DFT results

SCAN predicts that L21 ScNi₂Ga has an electronic density of states near the Fermi level (within about 0.2 eV) of 0.576 states/eV per atom and a ⟨v_F⟩ of 4.880 10⁵ m/s.
GGA-PBEsol predicts that Sr₂N (distrontium nitride) [R3̄m] has an electronic density of states near the Fermi level (within about 0.2 eV) of 0.323 states/eV per atom, a ⟨v_F⟩ of 4.641 10⁵ m/s, an intraband plasma frequency ω_p (isotropic average) of 2.543 eV, a Drude ħω_p (ab-plane component) of 3.011 eV, a free-carrier plasma energy in the c direction of 1.129 eV and a ⟨ρλ⟩ (orientational average) of 35.57 10⁻¹⁶ Ω m².
GGA-PBEsol gives fluorite-type AuIn₂ ([001] axis strained by +1%, remaining dimensions unchanged) an electronic density of states near the Fermi level (within about 0.2 eV) of 0.345 states/eV per atom, a ⟨v_F⟩ of 11.52 10⁵ m/s, an intraband plasma frequency ω_p (isotropic average) of 7.331 eV, a Drude ħω_p (ab-plane component) of 7.306 eV, a free-carrier plasma energy in the c direction of 7.380 eV and a ⟨ρλ⟩ (orientational average) of 11.28 10⁻¹⁶ Ω m².
GGA-PBEsol gives TiRuCN [P3m1] an electronic density of states near the Fermi level (within about 0.2 eV) of 0.361 states/eV per atom, a ⟨v_F⟩ of 3.953 10⁵ m/s, an intraband plasma frequency ω_p (isotropic average) of 3.935 eV, a Drude ħω_p (ab-plane component) of 4.364 eV, a free-carrier plasma energy in the c direction of 2.893 eV and a ⟨ρλ⟩ (orientational average) of 14.33 10⁻¹⁶ Ω m².